DFT results

BaPtS3 (P63/mmc, #194); r2SCAN+rVV10; theoretical density 6.11 g/cc; cohesive energy per atom 4.70 eV atom⁻¹
VCl4 (P2/c); r2SCAN+U+rVV10; theoretical density 2.71 g/cc; E_hull (compound itself excluded from the hull) -15 meV atom⁻¹
Ra2TaMoO6 (Fm-3m, #225); r2SCAN meta-GGA; theoretical density 9.60 g/cc; E_hull (compound itself excluded from the hull) 1 meV atom⁻¹; cohesive energy per atom 6.24 eV atom⁻¹
MnCr5S8 (I-4m2); r2SCAN meta-GGA; theoretical density 3.72 g/cc; E_hull (compound itself excluded from the hull) 15 meV atom⁻¹; cohesive energy per atom 4.21 eV atom⁻¹
CsAu5Se3 (P-3m1, #164); DFT (PBE); theoretical density 7.05 g/cc; E_hull (compound itself excluded from the hull) 54 meV atom⁻¹; cohesive energy per atom 2.94 eV atom⁻¹
GaAl3O6 (P2); DFT (PBE); theoretical density 4.51 g/cc; E_hull (compound itself excluded from the hull) 18 meV atom⁻¹; cohesive energy per atom 5.84 eV atom⁻¹
Mn(HPO4)(OH) (Cc, #9); r2SCAN+U+rVV10; theoretical density 3.24 g/cc; E_hull (compound itself excluded from the hull) 30 meV atom⁻¹
La3SnN (Pm-3m); DFT (PBE); theoretical density 6.82 g/cc; E_hull (compound itself excluded from the hull) -100 meV atom⁻¹; cohesive energy per atom 5.22 eV atom⁻¹; total density of states (TDOS) at EF 0.67 per eV per atom
Bi2CoFeO6 (I4mm, #107); PBE+U; theoretical density 7.57 g/cc
AgBaLaTe3 (Cmcm, #63); r2SCAN meta-GGA; theoretical density 6.06 g/cc; E_hull (compound itself excluded from the hull) -45 meV atom⁻¹; cohesive energy per atom 4.18 eV atom⁻¹
Cr2OsO6 (P42/mnm); r2SCAN+U; theoretical density 7.11 g/cc
ScMgAl (P-62m, #189); r2SCAN meta-GGA; theoretical density 2.53 g/cc; E_hull (compound itself excluded from the hull) 72 meV atom⁻¹; cohesive energy per atom 3.35 eV atom⁻¹; total density of states (TDOS) at EF 0.21 per eV per atom